## YSc2Al (P4/mmm, No. 123), La-on-Y substitution (LaY), 1 in 8
OFR2 results
N(E) within ~0.4 eV of EF: 1.226 states/eV per atom

## ordered Cd0.8Zn0.2S0.2Se0.8 (R3m, No. 160), neutral S self-interstitial (S_i), 30-atom cell
r2SCAN results
calculated max. energy gap near EF: 0.862 eV
calculated gap between the highest occupied and lowest unoccupied levels: 0.862 eV